Simulation summary

ZnSb2O4 [P4_2/mbc] (temperature: 900, bands: hse06, carriers: electrons, doping: 19) was studied in r2SCAN's bands fitted to HSE06's (with spin-orbit coupling), where its HSE06+SOC band gap of the bands used equals 3.61 eV.
Within r2SCAN, IrOs6Re [Pmm2] is found to have a calculated bandgap energy of 0.00 eV.
gamma-AgI was studied in HSE06, where its calculated bandgap energy equals 2.50 eV. Experimentally, it has a band gap of 2.8 eV (zincblende).
Within perturbation theory (r2SCAN), AuInSnTe4 [I-4] (temperature: 900, bands: hse06, carriers: electrons, doping: 19) is found to have a high-frequency dielectric constant used as input to AMSET of 12.9.
Within HSE06, HgTe6 [C2] is found to have a calculated direct band gap of 1.26 eV.
Within HSE06, BeS2 [Pa-3] is found to have a total magnetic moment per atom of 0.00 Bohr magnetons per atom.
3R-MoSe2 was studied in r2SCAN+rVV10, where its volume equals 20.6 Å³/atom.
V2GaKO7 [P2_1/c] (temperature: 300) was studied in r2SCAN+U, where its phonon thermal conductivity in the c direction at 300 K from the BTE with r2SCAN+U force constants equals 1.48 W m⁻¹ K⁻¹.